compound; symmetry; theory; cohesive energy [eV/atom]; measured
Pb; Fm3̄m, No. 225; PBEsol; 3.35; cohesive energy 2.04 eV per atom (sublimation energy)
Zr; P6₃/mmc, No. 194; rev-vdW-DF2; 6.35; Zr (hexagonal, P63/mmc): cohesive energy 6.25 eV per atom